First-principles data

Q: What does r2SCAN+rVV10 give for tetragonal AgSn<sub>4</sub>Se<sub>5</sub> (I4/m)?
A: The density is 6.46 g cm⁻³, the energy relative to the most stable decomposition products is 35 meV/atom, the cohesive energy of the solid is 3.45 eV/atom and the N(E<sub>F</sub>) is 0.29 per eV per atom.

Task: estimate the r2SCAN result for monoclinic Fe<sub>5</sub>Pd<sub>7</sub>(20-1) surface (C2/m).
Answer: workfunction 4.6 eV

Q: What does r2SCAN give for orthorhombic KCuZrS<sub>3</sub> (Cmcm)?
A: The formation energy from the elements is -1.5 eV/atom.

Q: What does r2SCAN+rVV10 give for tetragonal Ca<sub>4</sub>MgSn<sub>3</sub> (I4/mcm)?
A: The width of the energy window where the principal components of Re ε differ in sign is 0.07 eV, the CIELAB chroma C*<sub>ab</sub> is 4, the lightness index L* is 75.9, the redness (a*) is -4, the CIELAB b* is 1 and the lowest principal plasma energy is 1.93 eV.

Task: estimate the r2SCAN result for monoclinic ferric titanate(10-1) surface (C2/c).
Answer: ionization potential 6.6 eV

Task: estimate the r2SCAN+D4 result for YSb3Te6 (R3m).
Answer: calculated Kane energy E<sub>P</sub> of the lowest direct interband transition 0.58 eV

Task: estimate the r2SCAN result for orthorhombic SrCu<sub>4</sub>Si<sub>2</sub>(041) surface (Cmmm).
Answer: workfunction 3.6 eV

Task: estimate the PBEsol result for germanium disulfide-II.
Answer: maximum longitudinal piezoelectric stress coefficient 0.02 C/m², maximum longitudinal piezoelectric strain coefficient 1.9 pC/N, g<sub>33</sub>,max 23.5 mV m/N, maximum shear piezoelectric coefficient 13.7 pC/N, hydrostatic piezoelectric strain constant 0.0 pC/N and largest squared coupling factor of the longitudinal thickness mode 0.0 %